Simulation summary

Formula, Case, Functional, Remark, Size of its energy difference between the two domains [eV]
yttrium substituted on the zirconium site at the 180° domain wall on (100) in ferroelectric Pca2_1 ZrO2, "tetragonal mode preserved across the wall, polar layers in registry, charge state -1, defect at (0, 0, 0) in the nonpolar parent cell, one defect per 51 Å² of wall", LDA on r2SCAN+rVV10 geometries, "not checked against measurements; uncorrected for its images' field, which can attract the wall", 0.003
Y substituting for Hf paired with an O vacancy at the 180° domain wall on (100) in polar orthorhombic (Pca2₁) HfO2, "with the tetragonal pattern reversed and the polar layers in register, charge +1, defect at (0, 0, 0) and (0.25, -0.25, -0.25) of the non-polar parent's cell, 3-fold O site, one defect per 51 Å² of wall", r2SCAN on r2SCAN+rVV10 geometries, "not checked against measurements; the defect changes its form as the wall passes; uncorrected for its images' field, which can attract the wall", 0.132
La substituting for Hf paired with an O vacancy at the 180° domain wall on (100) in polar orthorhombic (Pca2₁) Hf0.5Zr0.5O2, "tetragonal displacement pattern reversed, zero shift between polar layers, layered cation ordering alternating along the c axis, defect pair with q = +1 at (0, 0, 0) and (-0.25, -0.25, -0.25) in nonpolar parent coordinates, O site of coordination number 3, areal pair density 1/(51 Å²) on the wall", LDA on r2SCAN+rVV10 geometries, "not checked against measurements; the defect changes its form as the wall passes; uncorrected for its images' field, which can attract the wall", 1.567
Y substituting for Hf paired with an O vacancy at the 180° domain wall on (100) in polar orthorhombic (Pca2₁) Hf0.5Zr0.5O2, "tetragonal displacement pattern reversed, zero shift between polar layers, layered cation ordering alternating along the c axis, defect pair with q = +1 at (0, 0, 0) and (-0.25, -0.25, 0.25) in nonpolar parent coordinates, O site of coordination number 3, areal pair density 1/(51 Å²) on the wall", PBEsol on r2SCAN+rVV10 geometries, "not checked against measurements; uncorrected for its images' field, which can attract the wall", 0.008
interstitial O at the 180° domain wall on (010) in polar orthorhombic (Pca21) Hf0.5Zr0.5O2, "wall: locally Pbca with tetragonal pattern reversed and polar layers in register, cation order: alternating planes along c, charge: -2, defect position: (0.5, 0, 1) in nonpolar parent cell, wall area per defect: 53 Å²", r2SCAN+rVV10, "not checked against measurements; the defect partly reverses its neighbours; the defect changes its form as the wall passes; uncorrected for its images' field, which can attract the wall", 0.001
Al in place of Hf paired with a vacancy of O at the 180° domain wall on (100) in polar orthorhombic (Pca21) Hf0.5Zr0.5O2, "with the tetragonal pattern reversed and the polar layers in register, cations ordered in planes that alternate along c, charge +1, defect at (0, 0, 0) and (-0.25, -0.25, -0.25) of the non-polar parent's cell, 3-fold O site, one defect per 51 Å² of wall", r2SCAN on r2SCAN+rVV10 geometries, "not checked against measurements; the defect changes its form as the wall passes; the defect's form is only metastable; uncorrected for its images' field, which can attract the wall", 0.183
aluminum substituted on the hafnium site at the 180° domain wall on (010) in ferroelectric Pca2_1 HfO2, "tetragonal mode preserved across the wall, polar layers in registry, charge state -1, defect at (0, 0, 0) in the nonpolar parent cell, one defect per 53 Å² of wall", r2SCAN on r2SCAN+rVV10 geometries, "not checked against measurements; uncorrected for its images' field, which can attract the wall", 0.000
P-for-N substitution at the (21-30) 180° domain wall of wurtzite-structure AlN, "IDB* structure, kink-kink separation 2.5 cells, kink-mediated wall motion using the existing kinks, defect charge state q = 0, areal density 1/(82 Å²) on the wall", HSE06 on r2SCAN+rVV10 geometries, not checked against measurements, 0.000
vacancy of oxygen at the 180-degree domain wall on (100) in polar orthorhombic (Pca21) HfO2, "with the tetragonal pattern reversed and the polar layers in register, charge 0, defect at (0.25, 0.75, 0.25) of the non-polar parent's cell, 3-fold O site, one defect per 51 Å² of wall", LDA on r2SCAN+rVV10 geometries, not checked against measurements, 0.000
H in place of O at the 180° domain wall on (100) in polar orthorhombic (Pca21) HfO2, "with the tetragonal pattern reversed and the polar layers in register, charge +1, defect at (0.25, 0.75, 0.25) of the non-polar parent's cell, 3-fold O site, one defect per 51 Å² of wall", r2SCAN on r2SCAN+rVV10 geometries, "not checked against measurements; uncorrected for its images' field, which can attract the wall", 0.003
nitrogen substituted on the oxygen site at the 180° domain wall on (010) in ferroelectric Pca2_1 Hf0.5Zr0.5O2, "with the tetragonal pattern kept and the polar layers in register, cations ordered in planes that alternate along c, at -2% biaxial strain across the polar axis, charge -1, defect at (0.25, 0.75, 0.25) of the non-polar parent's cell, 3-fold O site, one defect per 53 Å² of wall", HSE06 on r2SCAN+rVV10 geometries, "not checked against measurements; the periodic cell distorts the wall's potential step; uncorrected for its images' field, which can attract the wall", 0.066
silicon substituted on the hafnium site at the 180° domain wall on (100) in ferroelectric Pca2_1 Hf0.5Zr0.5O2, "with the tetragonal pattern reversed and the polar layers in register, cations ordered in planes that alternate along c, charge 0, defect at (0, 0, 0) of the non-polar parent's cell, one defect per 51 Å² of wall", LDA on r2SCAN+rVV10 geometries, not checked against measurements; the defect partly reverses its neighbours, 0.014
silicon substituted on the hafnium site at the 180° domain wall on (110) in ferroelectric Pca2_1 HfO2, "with the tetragonal pattern reversed and the polar layers in register, charge 0, defect at (0, 0, 0) of the non-polar parent's cell, one defect per 73 Å² of wall", PBEsol on r2SCAN+rVV10 geometries, not checked against measurements, 0.001
La in place of Hf at the head-to-tail 90° domain wall on (011) in polar orthorhombic (Pca21) HfO2, "a twin that exchanges b and c, by the operation (a,c,b), charge -1, defect at (0, 0, 0) of the non-polar parent's cell, one defect per 74 Å² of wall", r2SCAN on r2SCAN+rVV10 geometries, "not checked against measurements; the periodic cell distorts the wall's potential step; uncorrected for its images' field, which can attract the wall", 0.000
a vacancy of O at the 180° domain wall on (100) in polar orthorhombic (Pca21) ZrO2, "with the tetragonal pattern reversed and the polar layers in register, charge +2, defect at (0.25, 0.25, 0.25) of the non-polar parent's cell, 4-fold O site, one defect per 51 Å² of wall", PBEsol on r2SCAN+rVV10 geometries, "not checked against measurements; uncorrected for its images' field, which can attract the wall", 0.007
polar orthorhombic Pca2₁ ZrO2 with a proton bound to O at the 180° domain wall on (010), "defect of charge +1 at the 3-coordinated O site (0.25, 0.75, 0.25) in paraelectric parent coordinates, one per 54 Å² of wall, tetragonal pattern unreversed, polar layers unshifted", LDA on r2SCAN+rVV10 geometries, "not checked against measurements; the proton changes its anion as the wall passes; uncorrected for its images' field, which can attract the wall", 0.008